Computed values

| Compound | Functional | Remark | Result |
|---|---|---|---|
| Sb(0001)/YOF(0001) interface | r²SCAN+rVV10 | this method failed a lab check: a work of adhesion's change between two substrates | work of separation 0.240 J/m2; work of adhesion (limited to the metal's work of cohesion) 0.235 J/m2; equilibrium wetting angle θeq 103 degrees |
| wolframite-type scandium tantalate | DFT (r2SCAN) | - | net magnetic moment μ 0.00 μB/atom |
| monoclinic Nb₂Se(100)/orthorhombic Ag₂GeO₃(001) stack | r²SCAN+rVV10 | - | shortest nearest-neighbour distance across the interface 2.07 Å; dipole potential step across the interface -1.64 eV |
| rhombohedral NaInS₂(101̄4)/rhombohedral Bi₂Te₃(0001) stack | r²SCAN+rVV10 with HSE06 band edges | - | VBO (NaInS₂ relative to Bi₂Te₃) -0.617 eV; CBO (NaInS₂ relative to Bi₂Te₃) 1.93 eV |
| Pm-3m SrTiO3(100) on P21/m ZrSe3(001), fit 2 | r²SCAN+rVV10 | - | work of separation 0.439 J/m2; shortest nearest-neighbour distance across the interface 2.95 Å; dipole potential step across the interface 0.381 eV |
| film of cubic NdHg(100) on tetragonal Cu₂CdSiTe₄(001) | r²SCAN+rVV10 with HSE06 band edges | this method failed a lab check: a barrier's change between two metals on one substrate; 4f levels left out | electron injection barrier 0.672 eV; hole injection barrier 0.468 eV |
| tetragonal Mg₂NF(101)/rhombohedral Bi₂Te₂Se(0001) stack | r²SCAN+rVV10 | - | work of separation 0.352 J/m2; shortest nearest-neighbour distance across the interface 3.06 Å; dipole potential step across the interface -0.575 eV |
| Fm-3m TiN(100) on Pm-3m HoTl(100) | r²SCAN+rVV10 | - | work of separation 2.09 J/m2; shortest nearest-neighbour distance across the interface 2.36 Å; junction contact potential -0.728 eV |
| 1L-Bi₂Se₃/1L-HfSSe | r²SCAN+rVV10 with HSE06 band edges | this method failed a lab check: barrier for holes | VBO (HfSSe relative to Bi₂Se₃) 0.132 eV |
| Fm-3m Pt(100) on I41/a SrMoO4(001) | r²SCAN+rVV10 | - | shortest nearest-neighbour distance across the interface 2.11 Å; dipole potential step across the interface 1.46 eV |
| cubic Na(100)/rhombohedral CuCrO₂(11̄02) stack | r²SCAN+rVV10 | this method failed a lab check: work of separation | work of separation 0.722 J/m2 |
| orthorhombic CuSe₂(010)/cubic CaO(100) stack | r²SCAN+rVV10 | this method failed a lab check: work of separation | work of separation 0.412 J/m2 |
| Fm-3m La(110) on Cmcm TiSi2(021), fit 3 | r²SCAN+rVV10 | - | work of separation 2.95 J/m2; shortest nearest-neighbour distance across the interface 2.90 Å; junction contact potential -1.98 eV |
| film of hexagonal La(0001) on cubic BaF₂(111) | r²SCAN+rVV10 with HSE06 band edges | this method failed a lab check: a barrier's change between two metals on one substrate | electron injection barrier 1.52 eV; hole injection barrier 7.31 eV |
| orthorhombic GeS(100)/orthorhombic LaOS(110) stack | r²SCAN+rVV10 | - | work of separation 0.542 J/m2; shortest nearest-neighbour distance across the interface 2.45 Å; dipole potential step across the interface 0.987 eV |
| CdZnTe₂(001) contacted by TiSi₂ | DFT (r2SCAN) | - | specific interface energy γi 1.18 J/m2 |